Computed values

At the TPSS level, a 2D form of monoclinic ordered Hf0.75Zr0.25S0.5Se1.5 [#6] (number of layers: 1) shows a CBM depth below vacuum of 5.1 eV.
At the HSEsol level, the monoclinic RuSbAs(010) surface [#14] (6.4-Å-thick slab) shows a CBM depth below vacuum of 4.7 eV.
At the DFT (PBEsol) level, the monoclinic ordered Cd0.5Hg0.5S0.25Te0.75(010) surface [#8] (11.2-Å-thick slab) shows a CBM depth below vacuum of 4.5 eV.
According to r2SCAN meta-GGA, a 2D form of tetragonal ordered AuBr0.5I0.5 [#101] (number of layers: 1) (remark: doubtful) has a CBM depth below vacuum of 2.9 eV.
According to DFT-LDA, the (100) surface of CdHgS2 [Pna21] (10.8 Å film) has a CBM depth below vacuum of 5.1 eV.
At the r2SCAN meta-GGA level, the (10-10) surface of BaZrNb2O8 [P-3m1] (5.1 Å film) shows a CBM depth below vacuum of 4.8 eV.
According to HSE06 hybrid DFT, a (001)-oriented surface of monoclinic strontium lanthanum silver selenide (SrLaAgSe3) [#11] (9.7-Å-thick slab) has a CBM depth below vacuum of 3.2 eV.
According to DFT (PBEsol), a (110)-oriented surface of cubic cesium potassium indium chloride (Cs2KInCl6) [#225] (15.4-Å-thick slab) has a CBM depth below vacuum of 3.1 eV.
According to vdW-DF2, the orthorhombic K3F2Br(100) surface [#71] (10.7-Å-thick slab) has a CBM depth below vacuum of 2.2 eV.
At the r2SCAN+D4 level, a (11-20)-oriented surface of rhombohedral magnesium sulfide (MgS2) [#166] (9.8-Å-thick slab) shows a CBM depth below vacuum of 3.7 eV.
At the HSE06 hybrid DFT level, a (110)-oriented surface of orthorhombic indium gallium arsenide (InGa2As3) [#20] (11.0-Å-thick slab) shows a CBM depth below vacuum of 3.5 eV.
According to r2SCAN meta-GGA, the monoclinic In3Al2NP4(010) surface [#8] (3.9-Å-thick slab) has a CBM depth below vacuum of 3.5 eV.
At the HSE06 hybrid DFT level, a 2D form of trigonal manganese palladium oxide (MnPd2O6) [#162] (2-layer-thick film) shows a CBM depth below vacuum of 6.2 eV.
At the HSE06 hybrid DFT level, the rhombohedral ordered BaSe0.5Te0.5(11-20) surface [#166] (19.0-Å-thick slab) shows a CBM depth below vacuum of 2.2 eV.
According to DFT-LDA, the orthorhombic NaSr3Sb2H(010) surface [#71] (12.2-Å-thick slab) has a CBM depth below vacuum of 2.0 eV.
According to HSE06 hybrid DFT, a 2D form of GaBNP has a CBM depth below vacuum of 3.7 eV.
At the r2SCAN+rVV10 level, a 2D form of tetragonal ThNAt [#129] (2-layer-thick film) shows a CBM depth below vacuum of 2.8 eV.
At the BLYP+D3(BJ) level, a 2D form of hexagonal aluminum selenide (AlSe) [#186] (4-layer-thick film) shows a CBM depth below vacuum of 3.5 eV.
At the HSE06 hybrid DFT level, the (010) surface of InGaAsSb [Cm] (4.3 Å film) shows a CBM depth below vacuum of 3.5 eV.
At the r2SCAN+rVV10 level, the monoclinic Pb3SSeTe(110) surface [#12] (12.4-Å-thick slab) shows a CBM depth below vacuum of 3.6 eV.
At the N12-SX level, a 2D form of monoclinic platinum nickel sulfide (PtNiS4) [#10] (number of layers: 1) (remark: doubtful: this k-mesh is coarse for a metal) shows a CBM depth below vacuum of 5.1 eV.
According to HSE06+D3(BJ), a 2D form of rhombohedral NpO2F2 [#166] (2-layer-thick film) has a CBM depth below vacuum of 6.1 eV.
According to HSE06 hybrid DFT, the trigonal Al2BPAs2(11-20) surface [#156] (5.6-Å-thick slab) has a CBM depth below vacuum of 4.3 eV.
In the lab, Sb2Se3 (Pnma) shows an electron affinity of 4.15 eV. According to r2SCAN+rVV10, a 2D form of antimonselite (Sb2Se3) (number of layers: 1) has a CBM depth below vacuum of 4.4 eV.